Computed values

r²SCAN+rVV10 predicts that an AbC CaB-derived SnSSe/SnS<sub>2</sub> bilayer with the upper SnSSe layer translated by 7/12 of the long diagonal, S-Sn-Se from the bottom (site labels read bottom to top with capitals for anions, layers strained to one common lattice, AbC AbC stacking at 1/3) (remark: not checked against measurements) has an energy difference ΔE from the AbC AbC configuration of 17.52 meV per unit cell, an interlayer spacing d (between the facing atomic planes) of 3.168 Å and a potential step (top vacuum minus bottom vacuum) of 302.6 mV. optB88-vdW//rev-vdW-DF2 gives the reaction Ru(cyclo[C(C(CH3)2)CHCHC(CH3)CHCH])(chd)* → Ru(chd)* + cyclo[C(C(CH3)2)CHCHC(CH3)CHCH]* on Ru(10-11) (chd: 1,3-cyclohexadiene) (remark: the same calculation in rev-vdW-DF2 missed its lab check; an adsorbate's ring lies on the surface, and has nearly left its metal; the saddle has no imaginary mode on a rigid slab; the barrier may be too low, as DFT didn't follow the whole path) an E<sub>a</sub> from the adsorbed reactant of 0.63 eV. DFT-LDA predicts that La/F co-substituted polar orthorhombic Hf<sub>0.5</sub>Zr<sub>0.5</sub>O<sub>2</sub>, La at 12.5% of the cation sublattice and F at 6.25% of the anion sublattice (at zero stress, single quasirandom Hf<sub>14</sub>Zr<sub>14</sub>La<sub>4</sub>O<sub>60</sub>F<sub>4</sub> supercell without domain walls, tensor axes: 1 long axis, 3 along P (P = 0 in fluorite)) (remark: not checked against measurements) has a d<sub>33</sub> of -2.8 pm/V, a d<sub>31</sub> of -1.6 pm/V, a d<sub>32</sub> of -1.1 pm/V, a d<sub>15</sub> of -1.0 pm/V, a d<sub>24</sub> of 8.7 pm/V and a piezoelectric strain coefficient d33,f of a laterally clamped film, along c of -3.75 pm/V. PBEsol on r²SCAN geometries gives one impact of a neutral 25 eV H atom on β-Si<sub>3</sub>N<sub>4</sub>(0001) (clean, reconstructed surface) (incident along the normal, aimed at a point 0.1 Å from the highest Si atom, on a line that passes 0.10 Å from Si 0.6 Å below the top and 1.66 Å from N at the top, slab at 0 K, at the moment of the greatest force on the projectile) (remark: not checked against measurements; the pseudopotentials make the closest collision's repulsion too low; one trajectory, not a mean) a relative potential energy (reference: substrate at rest, projectile far from the surface) of 23.82 eV. DD-PBE0 on HSE06 geometries predicts that a Cu atom occupying a Hf lattice site (CuHf) in hafnon (HfSiO<sub>4</sub>) (charge 0, spin 3/2, about Cs symmetry, nucleus: Si with 4 O at 1.57 to 1.67 Å, 3.49 Å from the atom with the most spin) (remark: a lower, rearranged state exists; the ground state is unsure; the isotropic part lacks core polarization) has an isotropic hyperfine constant a(²⁹Si) of 9.51 MHz and a ²⁹Si anisotropic hyperfine parameter b (with A∥ = a + 2b) of -0.25 MHz. HSE gives Ca on Ga's site next to Mn on Ga's site in wurtzite GaN (P63mc) (charge +1, spin 1, about Cs symmetry, nucleus: Ga with 4 N at 1.93 to 2.07 Å, 3.17 Å from the atom with the most spin) (remark: the isotropic part lacks core polarization) a principal value of A(⁶⁹Ga) closest to zero of 22.1 MHz, a ⁶⁹Ga A-tensor eigenvalue of intermediate magnitude of 22.4 MHz and a principal value of A(⁶⁹Ga) with the greatest magnitude of 26.8 MHz. rev-vdW-DF2 gives the band of the O-H stretch of OH bonded to Ga (one mode per cell) at the reacting site before the step O-H* + WF6 → O-WF5* + HF on a-InGaZnO<sub>4</sub> with 6.9 surface OH sites per nm² (cell covering 1.2 square nanometres) (remark: such values missed their lab check in r2SCAN+rVV10; one small patch, and a learned potential made the glass) a harmonic normal-mode frequency of 3670 cm^-1. r²SCAN predicts that a H interstitial (H<sub>i</sub>) in cubic BAs (F-43m) (charge +1, Cs symmetry, local vibrational mode: the highest of 3, an asymmetric B-H-As stretch) (remark: rough, as the stretch pulls hard on its neighbours) has a mode frequency (harmonic) of 2318 cm^-1, a harmonic frequency calculated in the 64-atom host supercell with one k-point of 2243 cm^-1, a harmonic vibrational frequency of the deuterated defect (H → D) of 1660 cm^-1 and a harmonic wavenumber ω for ¹⁰B labeling of a single ¹¹B site located 1.26 Å from the defect H atom of 2320 cm^-1. rev-vdW-DF2 predicts that an ordered monolayer of the phosphonic acid C8H19O3P (R-PO(OH)2 → RPO3H* + ½ H2, R = octyl) on bare Al(111) substrate (4.15 molecules/nm², 2 per cell) (remark: this kind of calculation missed its lab check; such tilts were far too large) has an average tail tilt angle from the surface normal of 41.5 degrees. HSE06-D3(BJ)//r²SCAN+rVV10 gives the reaction Sn(OCH3)* + F* + Si(CH3)3(OCH3)(g) → Sn(OCH3)2* + SiF(CH3)3(g) at a top Sn atom (originally bonded to 5 O and 1 F) on fluorinated rutile SnO2(110), with 9.3 F per nm² (1.29 nm² cell) (remark: not checked against measurements; a state may be metastable; sensitive to the slab's thickness) a ligand-uptake reaction energy of 1.18 eV. r²SCAN predicts that the 3C polytype of SiC (F-43m) with sulfur substituting for 3.12% of the carbon at a dopant density of 1.5×10²¹ cm⁻³ (regularly spaced neutral dopants, constrained to the pristine r2SCAN cell, no SO coupling) (remark: not checked against measurements) has a Fermi energy measured from the bottom of the conduction band in the dopant-free host with as many added electrons and a uniform neutralizing background of 0.963 eV. ωB97M-V//ωB97X-D3(BJ) predicts that the gas-phase reaction Ni(CH2CHCH2)Cp + BCl<sub>3</sub> → NiCpCl + BCl<sub>2</sub>CH<sub>2</sub>CHCH<sub>2</sub> (remark: not checked against measurements) has an activation enthalpy at 298 K relative to the separated reactants on the triplet surface of 68.9 kJ/mol. r²SCAN ΔSCF gives a C atom occupying an O lattice site paired with a La atom occupying a Zr lattice site (CO–LaZr) in HfZrO<sub>4</sub> (Pc) (polar orthorhombic phase, Hf and Zr in alternate (001) planes, charge +1, on the O site with 2 Hf at 2.13 to 2.25 Å and 2 Zr at 2.13 to 2.26 Å, atom: O with 1 C at 1.52 Å, 2 Hf at 2.16 to 2.33 Å and 2 Zr at 2.32 to 2.80 Å, 1.5 Å from the defect) (remark: such values missed their lab check) an O 1s binding energy shift with respect to the corresponding site in the pristine bulk of 1.58 eV, an O 1s BE shift referenced to the mean over O sites in the pristine host of 1.80 eV, an O 1s initial-state CLS vs. the equivalent site in defect-free bulk of 1.69 eV and a final-state term of the O 1s CLS (referenced to the equivalent site in the defect-free bulk) of -0.11 eV. HSE gives As on Se's site in free-standing monolayer PdSe2 (pentagonal) (remark: such sites, shapes and spins missed their lab check) a μ<sub>spin</sub>, net, at charge -1 of 0.0 Bohr magnetons, a d<sub>NN</sub>(As–Se), q = -1 of 2.42 Å and a net Bader charge of As in the -1 charge state of 0.22 e. r²SCAN predicts that a Ga atom (bonded to 4 O; 2.90 Å from the defect) at an O vacancy holding one H (charge -1; as H on metal; the missing O was bonded to 1 In, 1 Ga and 2 Zn; nearest metals Zn at 1.9 Å, Zn at 2.0 Å, Ga at 2.0 Å, In at 2.2 Å and Zn at 2.8 Å) in amorphous In-Ga-Zn-O (In:Ga:Zn = 1:3:6) (remark: not checked against measurements; a learned potential made the glass; it may ionize in a larger cell; metals trap two of the electrons, and in HSE06 such forms are almost never as stable as charge +1; without the cell's charged background, about 0.2 eV higher per unit of positive charge; with the core hole its sign may differ) has an initial-state chemical shift of the Ga 1s binding energy from its mean in the defect-free film of 0.26 eV and a Ga 1s binding energy shift in the initial-state approximation, relative to the same atom without the defect of -0.02 eV. HSE predicts that a C atom occupying an O lattice site paired with a Si atom occupying a Zr lattice site (CO–SiZr) in monoclinic ZrO<sub>2</sub> (charge -1, spin 1/2, on the O site with 4 Zr at a mean 2.21 Å, about C1 symmetry, nucleus: O with 3 Zr at 2.04 to 2.17 Å, 3.12 Å from the atom with the most spin) (remark: this charge is never the stable one) has a ¹⁷O isotropic hyperfine coupling constant of -6.66 MHz, a ¹⁷O anisotropic hfi parameter (A∥ − a)/2 of -3.07 MHz, an e²qQ/h for ¹⁷O of -0.81 MHz, a η of 0.37, a site spin magnetisation (Voronoi-cell integration) of 0.024 electrons and a local s-channel spin population (PAW-sphere projection) of 0.001 electrons. HISS predicts that interstitial C next to interstitial H in C (Fd-3m) (net spin 0 μB at charge +1 and 1 μB at charge 0) (remark: such values missed their lab check) has a lattice relaxation energy in charge state +1, starting from the relaxed structure of charge state 0 of 0.11 eV, a Huang–Rhys factor S for relaxation in charge state +1 from the geometry of charge state 0 of 1.2, an effective phonon energy at charge +1, +1/0 configuration coordinate of 90 meV, a lattice relaxation energy in charge state 0, starting from the relaxed structure of charge state +1 of 0.11 eV, a Huang–Rhys factor S for relaxation in charge state 0 from the geometry of charge state +1 of 1.2 and an effective phonon energy at charge 0, +1/0 configuration coordinate of 93 meV. r²SCAN gives an O atom (bonded to 2 Ga and 1 Zn; 3.89 Å from the defect) at an O vacancy with two H 3.6 and 3.9 Å away (charge +2; as one H on metal and a hydroxyl; the missing O was bonded to 1 In and 3 Zn; the metals nearest to the vacant site are Zn at 1.7 Å, Zn at 2.2 Å, Zn at 2.2 Å, In at 2.5 Å and Zn at 3.0 Å) in amorphous In-Ga-Zn oxide (In:Ga:Zn = 2:1:3) (remark: not checked against measurements; a learned potential made the glass; without the cell's charged background, about 0.2 eV higher per unit of positive charge; with the core hole its sign may differ) an initial-state chemical shift of the O 1s binding energy from its mean in the defect-free film of 0.21 eV and an O 1s binding energy shift in the initial-state approximation, relative to the same atom without the defect of 0.15 eV. ωB97M-V/SMD//B3LYP-D4 predicts that the aqueous cleavage of the Si-O bond of Si(CH3)2-O in the ring Si(CH3)2O(SiH2O)2 (a cluster model of a low-k organosilicate) by HF with H3O⁺ (3 additional explicit water molecules, 1 M preassociated etchant, direct pathway without adduct formation) (remark: this method missed its lab check) has a gas-phase electronic component of the free-energy barrier at 25 °C of 43.5 kJ/mol, an implicit solvation contribution to the free energy barrier at 25 °C of -22.3 kJ/mol, a ZPE part of the Gibbs barrier (25 °C) of 8.9 kJ/mol, a thermal enthalpy component of the free energy barrier at 25 °C of 0.9 kJ/mol and an activation entropy term −TΔS‡ at 25 °C of 52.9 kJ/mol. r²SCAN+rVV10//rev-vdW-DF2 gives the reaction MoO2I* → MoO2* + I* on Mo/Si-terminated tetragonal MoSi2(110) (remark: the same calculation in rev-vdW-DF2 missed its lab check; the saddle has no imaginary mode on a rigid slab) an E<sub>a</sub> from the adsorbed reactant of 0.43 eV. LC-ωPBE-D3(BJ)/SMD//B3LYP-D4 predicts that Hf–O bond cleavage in Hf(OH)<sub>3</sub>-OHf(OH)<sub>3</sub> (a cluster model of HfO<sub>2</sub>) by HF<sub>2</sub>⁻ in aqueous solution (3 additional explicit waters, etchant concentration 1 mol/L, via initial coordination of the entering group to the metal) (remark: this method missed its lab check; the change with temperature is unreliable; the metal has fewer neighbors than in many solids, so may react far more easily than its film; the metal may hold too few waters; ωB97M-V's barriers on metals are below measured ones; forms with a further bridge, which can be much lower, were left out) has a per-bond log10 TST rate (rate in s⁻¹) for 1 M etchant at T = 80 °C of 3.6. RPBE on r²SCAN geometries predicts that Zr at an Ti site in a-Ru<sub>50</sub>Ti<sub>50</sub> (mean across local environments, one per site) (remark: the same calculation in r2SCAN missed its lab check; a learned potential made the glass; some hops don't start from their lowest state; only 1 site gave a value; sites were chosen for an easy hop of the host's atom) has a relative activation energy for vacancy hopping vs Ti (barrier difference less binding) of -0.59 eV. PBEsol ΔSCF on r²SCAN+rVV10 geometries predicts that a surface Hf atom (bonded to 6 O, and to Cl of the adsorbate; 3.2 Å below the adsorbate-free surface's top heavy atom) beside reacted SiMeCl3 (split into CH3Cl2Si (on O) and Cl (on Hf)) on amorphous HfO<sub>2</sub> surface with OH at an areal density of 6.7 nm⁻² (θ = 0.84 nm⁻²) (remark: its lab check passed, but had no case like this; one small patch, and a learned potential made the glass; its calibration, in a metal, may not carry over; other products may be lower; less sure for a transition metal in a compound) has a binding energy E<sub>b</sub> of the hafnium 4f7/2 level with respect to the vacuum level of the surface without adsorbates (calibrated to one measured line) of 20.44 eV. HSE gives an In antisite on the P site (InP) in InP (charge 0, spin 1, about C3v symmetry, nucleus: In with 3 P at 2.53 to 2.56 Å and 1 In at 2.79 Å, 2.79 Å from the atom with the most spin, mean of 3 alike) (remark: the isotropic part lacks core polarization) a ¹¹⁵In isotropic hyperfine constant of 292 MHz and an anisotropic ¹¹⁵In hyperfine interaction constant b (A∥ = a + 2b) of 47.9 MHz.